Calculated properties

amorphous Be0.5Zr0.5O1.09N0.27 on monolayer WS2 was studied in r2SCAN with hybrid band edges (remark: a learned potential made the glass; this method failed its lab check), where its conduction band offset ΔE_c (positive if lower in WS2) equals 1.713 eV and its valence band offset ΔE_v (positive if lower in Be0.5Zr0.5O1.09N0.27) equals 0.813 eV.